crystal & symmetry & case & theory & remark & result \\
\hline
amorphous In-Ga-Zn-O (In:Ga:Zn = 2:2:1) & - & O atom (bonded to 3 In and 1 Ga at 1.88 to 2.43 Å), pristine structure from quench run 7 & r2SCAN with semicore states & such values missed their lab check; a learned potential made the glass & C_Q(¹⁷O) -3.21 MHz \\
H-terminated Si$_{0.5}$Ge$_{0.5}$(100)-(2×1) with one H per dimer atom & - & etch step (*Si)SiF3 + HF(g) + H2O(g) → *SiH + H2O(g) + SiF4(g) (HF breaking the last Si-Si back bond, with H2O as the proton's relay; once the site has reacted with 2 HF), starting coordination of the Si site: 3 F at 1.58, 1.59, 1.59 Å + 1 Si at 2.33 Å, scissile bond 2.33 Å, A$_{cell}$ = 1.22 nm² & r2SCAN+rVV10 & one random arrangement of the alloy; the saddle covers only a later part of the step & Δμ$_{z}$ per cell (TS − initial surface, z pointing out of the surface) 0.15 e Å; transition-state Hirshfeld charge of the reacting fluorine atom -0.20 e; transition-state Hirshfeld charge of the reacting oxygen atom -0.10 e \\
SrNi3Ge2 & P63/mmc & - & LAK & not checked against measurements & total Fermi surface area, summed over both spins 23.2 Å⁻²; average Fermi velocity 6.31 ×10⁵ m/s; DOS at E$_{F}$ 0.441 states/(eV atom) \\
Mo & Im$\bar{3}$m & coherent twin boundary with (112) as the twin plane, compressed by 3% perpendicular to the plane, with the work term for that constant stress included & r²SCAN & not checked against measurements & planar fault energy 732 mJ/m² \\
gas-phase negative ion formation via e⁻ + SnH$_{2}$I → SnH$_{2}$⁻ + I & - & - & B2GP-PLYP-D3(BJ)//ωB97X-D3(BJ) & not checked against measurements & 0 K thermochemical threshold energy 0.63 eV \\
Ir(CH2CHCHCH2)Cp adsorbed on Ir(111) & - & - & detailed balance with unit sticking on optB88-vdW//rev-vdW-DF2 & the same calculation in rev-vdW-DF2 missed its lab check on binding energies & log10 k$_{des}$ (s⁻¹) at 200 °C 6.8; log10 k$_{des}$ (s⁻¹) at 300 °C 8.8; log10 k$_{des}$ (s⁻¹) at 400 °C 10.1 \\
amorphous Si$_{3}$N$_{4}$ with 4.3×10¹⁴ cm⁻² NH$_{2}$ and 4.3×10¹⁴ cm⁻² NH & - & reaction RuO4 → RuO4* (in which the surface's Si-N bond parts) at a full inhibitor layer of pivalic acid (bound by tBuCOOH + NH2* → C5H9O2* + NH3; 3.4 per nm²), less one molecule per cell,, 1.16 nm² periodic slab model & optB88-vdW//r2SCAN+rVV10 & not checked against measurements; from a constrained structure, not a true saddle; its edge-sharing tetrahedra may be unusually reactive; one patch of a glass that a learned potential made; the slab has a lower form & E$_{TS}$ relative to the separated reactants 5.72 eV; energy barrier with respect to the adsorbed state 6.54 eV; change in transition-state energy due to the inhibitor (inhibited − uninhibited, most favorable site on each) 5.53 eV \\
CH$_{2}$CHCO(a) → CHCHCO(a) + H(a) on the Ru(0001) facet & - & - & rev-vdW-DF2 & not checked against measurements & Δ$_{r}$E for separately adsorbed species -0.36 eV \\
AlN & P6$_{3}$mc & ordered alloy with Mn substituting for 1 of 8 Al atoms, wurtzite-type, uncharged Al$_{7}$MnN$_{8}$ cell in space group P3m1, under pure shear stress along [$\bar{1}$2$\bar{1}$0] on (10$\bar{1}$0), remaining stresses relaxed & r²SCAN & - & relative volume change at 1.4% shear strain 0.0 %; relative volume change at 3.5% shear strain -0.1 %; relative volume change at 7% shear strain -0.2 %; relative volume change at 10.5% shear strain -0.5 %; relative volume change at 14% shear strain -1.0 %; relative volume change at 17.5% shear strain -1.7 % \\
an O vacancy with added S near the interface of amorphous SiO2 on amorphous InGaZnO4 (model 2) & - & 2.3 Å into the amorphous InGaZnO4 from interface 1 & HISS & one site in one model; the defect moves or rebonds away from this site; an unsure charge correction; a lower structure may be missing; includes a wider rearrangement of the stack; not checked against measurements & passivation reaction energy (negative if exothermic) exchanging atoms with orthorhombic S8 (Fermi level at mid-gap of amorphous InGaZnO4) 2.04 eV; passivation reaction energy (negative if exothermic) from H$_{2}$S, releasing H$_{2}$, Fermi level at mid-gap of amorphous InGaZnO$_{4}$ 2.54 eV \\
the gas-phase dissociative electron attachment e⁻ + TeHCl → TeCl + H⁻ & - & - & r2SCAN-D4//ωB97X-D3(BJ) & not checked against measurements & 0 K thermochemical threshold energy 1.84 eV \\
bare m-ZrO$_{2}$($\bar{1}$11) surface & - & C atom (in C5HF6O2; bonded to H and 2 C) of reacted hexafluoroacetylacetone (enol) (split into C5HF6O2 (on Zr) and H (on O)), surface coverage 0.75 nm⁻² & r2SCAN+rVV10 & other products may be lower & bond length d(C-H) 1.08 Å; smallest bond length d(C–C) 1.39 Å; d$_{max}$(C–C) 1.40 Å; z − z(top heavy atom of the adsorbate-free surface) 2.5 Å \\